We ran PBE+D3(BJ) on a neutral Te vacancy (site 2 of 4) in Mo3ReS4Te4 [Pm] (24-atom cell) and found that its mean outward relaxation of the nearest neighbours around the defect is -0.111 Å and its largest displacement of a host atom is 0.195 Å.

We ran PBEsol on a neutral La-on-Pd antisite (6-fold site) in LaPd5 [P6/mmm] (36-atom cell) and found that its mean outward relaxation of the nearest neighbours around the defect is 0.080 Å and its largest displacement of a host atom is 0.292 Å.

When a neutral Ga vacancy in In3GaPSb3 [Pmm2] (32-atom cell) is calculated with PBEsol, the mean outward relaxation of the nearest neighbours around the defect is -0.396 Å and the largest displacement of a host atom is 0.415 Å.

We ran PBE on a neutral missing Ga atom in ordered Ga$_{0.5}$Al$_{0.5}$P [R3m] (simulation box of 28 atoms) and found that its mean outward relaxation of the nearest neighbours around the defect is -0.071 Å and its largest displacement of a host atom is 0.082 Å.

We ran PBE on a neutral As vacancy in Zr5Bi3As [P63/mcm] (36-atom cell) and found that its mean outward relaxation of the nearest neighbours around the defect is -0.150 Å and its largest displacement of a host atom is 0.203 Å.

We ran r²SCAN on a neutral missing Rh atom in Rh$_2$O$_3$ [R-3c] (simulation box of 40 atoms) and found that its mean outward relaxation of the nearest neighbours around the defect is 0.096 Å and its largest displacement of a host atom is 0.165 Å.

When a neutral Sc-on-Y antisite in AlSc$_2$Y$_2$N$_5$ [R-3m] (simulation box of 30 atoms) is calculated with PBEsol, the mean outward relaxation of the nearest neighbours around the defect is -0.082 Å and the largest displacement of a host atom is 0.104 Å.

When a neutral missing Zn atom in ordered ZnGa$_{0.5}$Al$_{1.5}$O$_4$ [R-3m] (simulation box of 28 atoms) is calculated with PBEsol, the mean outward relaxation of the nearest neighbours around the defect is 0.085 Å and the largest displacement of a host atom is 0.106 Å.

We ran PBEsol on a neutral missing Pt atom in CdI2-type PtSe$_2$ (simulation box of 27 atoms) and found that its mean outward relaxation of the nearest neighbours around the defect is 0.116 Å and its largest displacement of a host atom is 0.310 Å.

We ran PBEsol on a neutral missing Cu atom in CuAl [P4/mmm] (biaxial ε$_∥$ = +1.5% on (001), 32 atoms/cell) and found that its mean outward relaxation of the nearest neighbours around the defect is -0.046 Å and its largest displacement of a host atom is 0.135 Å.

When a neutral missing Al atom (site 4 of 4) in Al$_4$GaInP$_4$As$_2$ [C2] (simulation box of 48 atoms) is calculated with PBEsol, the mean outward relaxation of the nearest neighbours around the defect is -0.282 Å and the largest displacement of a host atom is 0.444 Å.

When a neutral Se-on-S antisite (site 1 of 2) in Cd5ZnS2Se4 [P3m1] (36-atom cell) is calculated with r²SCAN, the mean outward relaxation of the nearest neighbours around the defect is 0.085 Å and the largest displacement of a host atom is 0.104 Å.

We ran PBE on a neutral missing O atom (site 2 of 8) in Sn$_2$HfGeO$_8$ [Pm] (simulation box of 24 atoms) and found that its mean outward relaxation of the nearest neighbours around the defect is -0.034 Å and its largest displacement of a host atom is 0.322 Å.

When a neutral missing Mn atom in Mn$_2$SrAs$_2$ [P-3m1] (simulation box of 30 atoms) is calculated with PBEsol (remark: not the ground state), the mean outward relaxation of the nearest neighbours around the defect is 0.045 Å and the largest displacement of a host atom is 0.105 Å.

We ran PBE on a neutral missing Si atom in ordered Ge$_{1.5}$Si$_{1.5}$N$_4$ [R3] (simulation box of 28 atoms) and found that its mean outward relaxation of the nearest neighbours around the defect is 0.160 Å and its largest displacement of a host atom is 0.295 Å.

We ran PBE on a neutral missing Cd atom (next to 1 S and 3 Se) in Cd$_3$S$_2$Se [P3m1] (simulation box of 24 atoms) and found that its mean outward relaxation of the nearest neighbours around the defect is -0.154 Å and its largest displacement of a host atom is 0.177 Å.

We ran PBEsol on a neutral missing Sb atom (5-fold site) in ThSb$_2$ [Cmme] (biaxial ε$_∥$ = +1.5% on (110), 24 atoms/cell) and found that its mean outward relaxation of the nearest neighbours around the defect is 0.080 Å and its largest displacement of a host atom is 0.106 Å.

We ran LDA on a neutral missing Al atom in ordered In$_{0.5}$Al$_{0.5}$Sb [P-4m2] (simulation box of 32 atoms) and found that its mean outward relaxation of the nearest neighbours around the defect is -0.372 Å and its largest displacement of a host atom is 0.394 Å.

We ran rev-vdW-DF2 on a neutral Se vacancy in SnGe2SeTe2 [P3m1] (24-atom cell) and found that its mean outward relaxation of the nearest neighbours around the defect is -0.122 Å and its largest displacement of a host atom is 0.208 Å.

We ran PBE on a neutral missing Mg atom (5-fold site) in ordered Mg$_2$Sn$_{0.5}$Si$_{0.5}$O$_4$ [P2/m] (simulation box of 28 atoms) and found that its mean outward relaxation of the nearest neighbours around the defect is 0.160 Å and its largest displacement of a host atom is 0.480 Å.

We ran PBEsol on a neutral Zn vacancy (3-fold site) in Zn2PBr [R3m] (28-atom cell) and found that its mean outward relaxation of the nearest neighbours around the defect is -0.230 Å and its largest displacement of a host atom is 0.232 Å.

When a neutral In-on-Ga antisite in InGaS3 [R32] (30-atom cell) is calculated with PBEsol, the mean outward relaxation of the nearest neighbours around the defect is 0.102 Å and the largest displacement of a host atom is 0.133 Å.

We ran PBEsol on a neutral missing O atom (site 1 of 4) in Ti$_3$Sr$_2$BaO$_9$ [P4/mmm] (simulation box of 30 atoms) and found that its mean outward relaxation of the nearest neighbours around the defect is 0.098 Å and its largest displacement of a host atom is 0.266 Å.

We ran r²SCAN on a neutral Zr vacancy in ZrSiO [P4/nmm] (24-atom cell) and found that its mean outward relaxation of the nearest neighbours around the defect is 0.186 Å and its largest displacement of a host atom is 0.210 Å.

When a neutral Au-on-Th antisite in Au$_2$Th [P6/mmm] (simulation box of 36 atoms) is calculated with r²SCAN, the mean outward relaxation of the nearest neighbours around the defect is -0.020 Å and the largest displacement of a host atom is 0.167 Å.

When a neutral missing Al atom (site 2 of 3) in Al$_6$WNb [Cmmm] (simulation box of 32 atoms) is calculated with r²SCAN, the mean outward relaxation of the nearest neighbours around the defect is -0.055 Å and the largest displacement of a host atom is 0.183 Å.

We ran r²SCAN on a neutral missing Pb atom in PbSiGe$_2$ [Pmn2$_1$] (simulation box of 32 atoms) and found that its mean outward relaxation of the nearest neighbours around the defect is -0.364 Å and its largest displacement of a host atom is 0.685 Å.

We ran PBE+D3(BJ) on a neutral missing Mo atom (site 1 of 2) in ordered W$_{0.5}$Mo$_{0.5}$S$_{1.5}$Te$_{0.5}$ [Imm2] (simulation box of 24 atoms) and found that its mean outward relaxation of the nearest neighbours around the defect is 0.016 Å and its largest displacement of a host atom is 0.091 Å.

When a neutral missing Be atom in TiBeB [P-6m2] (simulation box of 24 atoms) is calculated with PBE, the mean outward relaxation of the nearest neighbours around the defect is 0.051 Å and the largest displacement of a host atom is 0.051 Å.

When a neutral Zr vacancy in ZrCuSi2 [P4/nmm] (32-atom cell) is calculated with PBEsol, the mean outward relaxation of the nearest neighbours around the defect is -0.056 Å and the largest displacement of a host atom is 0.114 Å.

When a neutral missing P atom in B$_2$NP [P3m1] (simulation box of 36 atoms) is calculated with r²SCAN, the mean outward relaxation of the nearest neighbours around the defect is -0.166 Å and the largest displacement of a host atom is 0.307 Å.

When a neutral Be-on-Zn antisite in BeZnSe2 [R3m] (28-atom cell) is calculated with r²SCAN, the mean outward relaxation of the nearest neighbours around the defect is -0.156 Å and the largest displacement of a host atom is 0.164 Å.